Within PET-OMat-S (machine-learned potential), MgScAu2Si2 (P-6m2) (remark: without LO-TO splitting) is found to have a highest Γ-point phonon frequency of 319 1/cm.
Within PBEsol, CoPt5 (Cmmm) (remark: without LO-TO splitting) is found to have a highest Γ-point phonon frequency of 202 1/cm.